crystal	space group	case	method	result
tetragonal PdMo4Si5	P4/mmm	-	r²SCAN	density ρ 7.524 g/cc; average nearest-neighbor distance 2.602 angstrom; a-axis lattice constant 3.089 angstrom; lattice constant c 14.59 angstrom; mean distance d_avg of the 8 nearest atoms from the Mo site 2.608 angstrom
triclinic Ag2BeGeTe3Se	P1	(001) in-plane biaxial strain of +1.5%	r²SCAN	volume per atom 27.5 Å³/atom